Simulation summary

Task: estimate the HSE06 on r²SCAN geometries result for an In atom (bonded to 5 O; 2.12 Å from the defect) at an O vacancy (charge +2; the missing O was bonded to 2 In and 1 Zn; nearest metals In at 2.0 Å, In at 2.1 Å, Zn at 2.3 Å, Ga at 3.1 Å and Zn at 3.2 Å) in low-density non-crystalline InGaZnO₄ (mass density 5.24 g/cm³) (remark: such values missed their lab check, which had only other elements; a learned potential made the glass; includes a lasting rearrangement of the glass).
Answer: ¹¹⁵In NQCC (C_Q) 259 MHz

Q: What does LAK give for Li₂PtGa in F-43m (remark: not checked against measurements)?
A: The areal ballistic conductance for transport normal to the (001) plane is 0.905 ×10¹⁵ S/m², the areal ballistic conductance for transport normal to the (110) plane is 0.859 ×10¹⁵ S/m², the areal ballistic conductance for transport normal to the (111) plane is 0.852 ×10¹⁵ S/m² and the orientation-averaged ballistic conductance per unit area is 0.873 ×10¹⁵ S/m².